At the r²SCAN level, Ti4Zr5N10 (#36) shows a cell volume per atom of 11 Å³/atom.
At the DD-r²SCANH with spin-orbit coupling level, BeY3BS7 (#173) shows a calculated bandgap of 2.9 eV.
At the r²SCAN level, a neutral vacant Mn site in Al5Co4Mn (#83) shows a ΔM_tot per vacancy of -2.95 μ_B.
According to HSE06, KNaSn2O3 (P213) has a calculated bandgap of 1.4 eV.